DFT results

When CdIn$_{4}$Sb$_{4}$S (Cm, no. 8) is calculated with DFT-HSE06, the computed smallest direct band-gap energy E$_{g}$,dir is 0.47 eV.
We ran r²SCAN+rVV10 on the (041) surface of ZrSnTe4 (Cmc21) and found that its surface energy γ is 0.24 J/m².
We ran DFT-r2SCAN on La$_{2}$Sb (I4/mmm, no. 139) (remark: the magnetic order is undecided) and found that its largest site-resolved magnetic moment is 0.21 Bohr magnetons, its magnetization is 0.10 T, its magnitude of the spin polarization at the Fermi level is 13 % and its energy by which FM order is favored over the best competing order is 3 meV per magnetic atom.
When YOsB$_{2}$ (Pnma, no. 62) is calculated with DFT-r2SCAN, the bulk modulus is 215 GPa.
We ran a search for hops corrected in HSE06 (with a learned potential, which alone relaxed some or all structures) on Ca$_{3}$WO$_{6}$ (R-3, no. 148) (ion: O, by: vacancy, directions: 1) (remark: here with no correction for the supercell's size) and found that its HSE06 hybrid-functional diffusion barrier of oxygen vacancies along the easiest route is 1.64 eV.
When Co$_{3}$Sn$_{2}$ (R-3m, no. 166) is calculated with DFT-r2SCAN, the formation enthalpy is 0.11 eV atom⁻¹. Experimentally, Co3Sn2 (NiAs type, P63/mmc) has a formation enthalpy of -56.4 kJ/mol (298 K).
When In$_{3}$AsSe$_{6}$ (P-1, no. 2) is calculated with HSE06+D3, the atomic volume is 24.5 Å³/atom.
When BaLa2O4 (Pnma) is calculated with r²SCAN (on a learned potential's structures, which DFT didn't relax again where its forces were small, with any size correction from that potential's own relaxations), the interstitial Cu migration barrier along the lowest-energy path is 1.20 eV.
When SrTeO$_{4}$ (P2$_{1}$/c, no. 14) (spin polarisation off) is calculated with r²SCAN+rVV10, the density ρ is 5.09 g cm⁻³ and the cohesive energy per atom is 4.65 eV atom⁻¹.
We ran DFT-r2SCAN on Sc2Ti2O7 (C2/m) and found that its atomic volume is 13.1 Å³/atom.
We ran DFT-r2SCAN on Ta$_{4}$NiB(1 0 1) (P4/nbm, no. 125) (spin polarisation off) and found that its surface energy γ is 3.00 J/m².
We ran DFT-r2SCAN on Cu$_{7}$MgSb$_{8}$F$_{48}$ (Fm-3m, no. 225) and found that its formation enthalpy is -2.27 eV atom⁻¹.